{"formula": "rhombohedral BTO", "case": "Zn interstitial defect (Znᵢ)", "xc": "r2SCAN with HSE06 band edges + a polaron self-interaction correction", "remark": "a lower state may be missing; the host's gap is unsure", "ε(+1/+2) − E_v [eV]": 3.54, "E_c − ε(+1/+2) [eV]": 0.42}
{"formula": "SiH3N(CH3)2 adsorbed on Si-terminated C54-TiSi2(111) precovered with 10.3 Cl per nm²", "case": "1.36 nm² cell", "xc": "rev-vdW-DF2", "remark": "this method missed its lab check on clean surfaces; the surface itself rearranges; the layer rearranges into a lower form than its reference; it may split as it lands; the layer has a lower arrangement that the search missed; may include a further rebuilding of the surface", "adsorbate binding energy (negative = attractive) [eV]": -0.50}
{"formula": "reaction Al(acac)Cl* → Al(acac)* + Cl* on Al/Cu-terminated θ-CuAl2(101)", "case": "acac: acetylacetonate", "xc": "optB88-vdW//rev-vdW-DF2", "remark": "this method puts whole depositions too far uphill", "reaction energy relative to isolated adsorbed species, without coadsorbate interactions [eV]": 0.75}
{"formula": "Al8SbAs7", "sg": "F-43m", "case": "interstitial Au, an ordered alloy", "xc": "DD-RSH-CAM", "r_min(Au–Al), charge state q = +1 [Å]": 2.52, "r_min(Au–Al), charge state q = -1 [Å]": 2.52}
{"formula": "α-Ga₂O₃ (R-3c) doped with Al on 6.25% of the Ga sites (2.6×10²¹ cm⁻³)", "case": "periodically doped with neutral impurities, r2SCAN cell parameters from before doping, excluding SOC", "xc": "HSE06 on r2SCAN geometries", "remark": "this method missed its lab check", "calculated doped-minus-undoped band gap difference using the host-like band edges [eV]": 0.059}
{"formula": "polar o-phase (Pca21) Hf₀.₅Zr₀.₅O₂ (001) film with 6 layers of metal ions and vacuum on both sides", "case": "polar along c, Hf and Zr alternating plane by plane, 1×2 supercell, 2 OH⁻ added to the positive end and 2 H⁺ added to the negative end of the polarization, 2 La replacing Hf and 1 missing O per 53 Å² cell, dopants placed in the outermost cation layer at the negative end", "xc": "r2SCAN+rVV10", "remark": "not checked against measurements", "mean doping-induced bond-vector change in cation layer 1 from the positive polar face [Å]": 0.01, "mean doping-induced bond-vector change in cation layer 2 from the positive polar face [Å]": 0.01, "mean doping-induced bond-vector change in cation layer 3 from the positive polar face [Å]": 0.04, "mean doping-induced bond-vector change in cation layer 4 from the positive polar face [Å]": 0.16, "mean doping-induced bond-vector change in cation layer 5 from the positive polar face [Å]": 0.40, "mean doping-induced bond-vector change in cation layer 6 from the positive polar face [Å]": 1.00}
{"formula": "wurtzite ZnO", "sg": "P63mc", "case": "Ag on Zn's site next to Al on Zn's site, charge 0, C1 symmetry, local vibrational mode: the 2nd highest of 8", "xc": "PBEsol at r2SCAN's lattice", "remark": "its lab check passed, but had no case like this", "harmonic vibrational wavenumber [cm-1]": 665}
{"formula": "bare buckled-dimer Ge(100)-p(2×2) surface", "case": "band of the Ge-N stretch of N bonded to two C and Ge (one mode per cell) at the reacting site after the step SiMe3(NMe2) → SiMe3* + NMe2*, cell area 1.3 nm²", "xc": "rev-vdW-DF2", "remark": "the product may have lower forms", "bond length averaged over the stretching bonds [Å]": 1.889}
{"formula": "hexagonal lanthana", "sg": "P3̄m1", "case": "C-for-La substitution (CLa), total magnetic moment 1 μB for q = -4 and 0 μB for q = -5", "xc": "HISS", "remark": "the same atoms are lower as another defect; an unsure charge correction", "configuration coordinate displacement ΔQ for the -4/-5 transition [amu^½ Å]": 4.86, "peak atomic displacement for the -4/-5 charge-state pair [Å]": 0.51}
{"formula": "aluminum nitride (AlN)", "case": "Si-for-Al substitution next to a Ti-for-Al substitution (SiAl–TiAl), ground-state structure at each charge state q", "xc": "hybrid DFT (HSE06)", "remark": "not checked against measurements", "change in defect formation energy at -1.5% volumetric strain under hydrostatic deformation, charge state 0 [meV]": 65, "change in defect formation energy at +1.5% volumetric strain under hydrostatic deformation, charge state 0 [meV]": -66, "formation energy at -2% (001) biaxial strain relative to the unstrained crystal, q = 0 [meV]": 278, "formation energy at +2% (001) biaxial strain relative to the unstrained crystal, q = 0 [meV]": -281, "ΔE_form (-1% strain, uniaxial stress ∥ [100], q = 0, most stable orientation) [meV]": 36, "ΔE_form (+1% strain, uniaxial stress ∥ [100], q = 0, most stable orientation) [meV]": -72}
{"formula": "Si located at the Σ5 (001) twist grain boundary of fcc Al", "case": "area per solute atom of 0.80 nm²", "xc": "DFT (r2SCAN)", "remark": "not checked against measurements", "E_seg^FS (substitutional site in bulk Al → most stable site on either fracture surface, negative = bound) [eV]": -0.37}
{"formula": "gas-phase dissociative electron attachment e⁻ + MgCp(iPr) → Mg(iPr) + Cp⁻", "xc": "CCSD(T)//ωB97X-D3(BJ)", "remark": "not checked against measurements", "thermochemical threshold at 0 K [eV]": 1.87}